Calculated properties

Within PET-MAD-S 1.6 (machine-learned potential), the (001) surface of LaNbO4 (I41/a) (11.7 Å film) is found to have a surface energy of 0.8 J/m². A neutral vacancy on the silicon sublattice (VSi) in HfPtSi (Pnma) (24-atom supercell, referenced to the pure elements) was studied in SevenNet-l3i5 (machine-learned potential), where its formation energy equals 1.9 eV. Substitutional bismuth on the zinc site (BiZn) in ZnGeN₂ (P3m1) (x_Bi = 25%) was studied in mBJ, where its calculated widest gap near the Fermi level equals 0.422 eV and its calculated gap between filled and empty levels equals 0.000 eV. Experiment gives ZnGeN2 (Pna21) a band gap of 3.4 eV (vapor-liquid-solid grown, photoluminescence). A neutral carbon-on-germanium antisite (CGe) in Sn₂CGe (P4̄m2) (32-atom supercell) was studied in GGA-PBE, where its mean outward shift of the defect site's first shell of neighbours equals -0.316 Å and its largest shift of a host atom equals 0.319 Å.